DFT results

Compound & Symmetry & System & Functional & Remark & E$_{f}$ [eV] \\
\hline
Pb2CdTe3 & P-3m1 & neutral Cd vacancy, 24-atom cell, from the pure elements & HSE06 & doubtful: it includes the strain energy of another functional's geometry & 2.09 \\
rhombohedral Ag1 Se3 Sn2 Te1 & R$\bar{3}$m & neutral Ar interstitial (Ar$_{i}$), vs. pure elements, 28 atoms/cell & optB88-vdW & doubtful: it includes the strain energy of another functional's geometry & 0.50 \\
tetragonal Nb1 Ta1 W6 & P4/mmm & neutral missing Ta atom (v$_{Ta}$), vs. pure elements, 32 atoms/cell & PET-OMat-S (machine-learned potential) & - & 4.30 \\
tetragonal Au1 Ba1 Mg2 Zn1 & I4mm & neutral missing Ba atom (v$_{Ba}$), vs. pure elements, 25 atoms/cell & HSE06 & doubtful: it includes the strain energy of another functional's geometry & 2.62 \\
triclinic As2 In6 P3 Sb1 & P1 & neutral P-on-As antisite defect (P$_{As}$) (site 1 of 2), vs. pure elements, 36 atoms/cell & PBEsol & - & -0.02 \\
trigonal Al1 As4 In5 Sb2 & P3m1 & neutral F interstitial (F$_{i}$), vs. pure elements, 36 atoms/cell & PBEsol & - & -2.45 \\
orthorhombic Pt1 Si1 Y1 & Pnma & neutral Y self-interstitial (Y$_{i}$), vs. pure elements, 24 atoms/cell & PET-OMat-S (machine-learned potential) & - & 4.86 \\
tetragonal Co1 Ru1 Si2 Sr2 & P$\bar{4}$m2 & neutral missing Sr atom (v$_{Sr}$), vs. pure elements, 24 atoms/cell & SevenNet-l3i5 (machine-learned potential) & - & 1.80 \\
Hf5Al2N3 & R-3m & neutral C interstitial, 40-atom cell, from the pure elements & r²SCAN & - & 0.75 \\
hexagonal Co3 Si2 Zr1 & P6/mmm & neutral Co-on-Zr antisite defect (Co$_{Zr}$), vs. pure elements, 36 atoms/cell & r²SCAN & - & 3.65 \\
orthorhombic As4 Ga7 P3 & Imm2 & neutral missing As atom (v$_{As}$) (site 1 of 4), vs. pure elements, 28 atoms/cell & PBEsol & - & 3.00 \\
Mg3Zr & P63/mmc & neutral Mg vacancy, 24-atom cell, Zr-rich & r²SCAN & - & 2.10 \\
rhombohedral Br2 I1 K1 & R$\bar{3}$m & neutral missing K atom (v$_{K}$), vs. pure elements, 28 atoms/cell & r2SCAN+D3(BJ) & - & 4.47 \\
monoclinic As1 In5 Sb4 & C2/m & neutral In-on-Sb antisite defect (In$_{Sb}$) (site 1 of 2), vs. pure elements, 30 atoms/cell & PBEsol & - & -0.01 \\
orthorhombic Bi1 Te3 Y4 & Cmmm & neutral missing Bi atom (v$_{Bi}$), vs. pure elements, 32 atoms/cell & rMS-RPBEl & doubtful: it includes the strain energy of another functional's geometry & 2.66 \\
orthorhombic Cd8 S7 Se1 & Pmm2 & neutral missing Cd atom (v$_{Cd}$) (site 1 of 6), vs. pure elements, 32 atoms/cell & PET-OMat-S (machine-learned potential) & - & 3.66 \\
trigonal P2 Pd2 Zr1 & P$\bar{3}$m1 & neutral P-on-Pd antisite defect (P$_{Pd}$), vs. pure elements, 30 atoms/cell & PBEsol & - & 1.80 \\
orthorhombic Al1 P1 S2 Se2 & P222 & neutral missing Al atom (v$_{Al}$) (next to 4 S), vs. pure elements, 24 atoms/cell & r2SCAN+D3(BJ)-ATM & doubtful: it includes the strain energy of another functional's geometry & 5.29 \\
rhombohedral Ag2 As2 Ca1 Li2 & R$\bar{3}$m & neutral As-on-Ag antisite defect (As$_{Ag}$), vs. pure elements, 28 atoms/cell & PBEsol & - & 0.85 \\
Ta6W5Ru & Immm & neutral Ru-on-W antisite (site 3 of 3), 24-atom cell, from the pure elements & HSE06 & doubtful: it includes the strain energy of another functional's geometry & -1.37 \\
triclinic Ga4 In3 Sb7 & P1 & neutral missing In atom (v$_{In}$) (site 2 of 3), vs. pure elements, 28 atoms/cell & PBEsol & - & 1.93 \\
hexagonal Al5 Cu1 & P$\bar{6}$m2 & neutral missing Al atom (v$_{Al}$) (site 2 of 3), 24-atom host supercell, Cu-rich regime & r²SCAN & - & 0.50 \\
rhombohedral Nb1 Rb3 Se3 Te1 & R3m & neutral Nb-on-Te antisite defect (Nb$_{Te}$), vs. pure elements, 32 atoms/cell & SCAN+rVV10 & doubtful: it includes the strain energy of another functional's geometry & 7.29 \\
triclinic Mo1 Nb1 S2 Se2 & P$\bar{1}$ & neutral missing Nb atom (v$_{Nb}$), vs. pure elements, 24 atoms/cell & r²SCAN & doubtful: it includes the strain energy of another functional's geometry & 5.57 \\